Computed values

rhombohedral Co2FN [No. 160]
functional: r2SCAN meta-GGA
magnetization M: 0.64 μB/atom

orthorhombic MnNb [No. 65]
functional: DFT (PBEsol)
magnetization M: 0.27 μB/atom

orthorhombic MnRb2Se2 [No. 72], on the lattice of Rb2MnS2
functional: DFT (PBEsol)
magnetization M: 1.00 μB/atom

hexagonal Ni5Sc [No. 191]
functional: r2SCAN meta-GGA
magnetization M: 0.32 μB/atom